Calculated properties

r2SCAN gives Ca5V3O13 (P63/m) a ρ$_{calc}$ of 3.21 g/cc, a ΔE vs. competing phases of 9 meV per atom and a cohesive energy per atom of 5.94 eV atom⁻¹.
HSE06, of the electrons alone, at long wavelengths gives Zn$_{4}$BeS$_{5}$ (I-4m2, #119) a birefringence δ of 0.012 and a n of 2.259.
r2SCANh gives rock-salt CaTe (Fm-3m) a high-frequency dielectric constant of 5.64, a lowest Γ-point optical vibrational wavenumber of 157 cm-1 and a maximum zone-center phonon frequency with LO-TO splitting of 222 cm-1.
r2SCAN gives SrLaY$_{3}$Ge$_{3}$O$_{13}$ (P6$_{3}$, #173) a heat of formation of -3.00 eV atom⁻¹.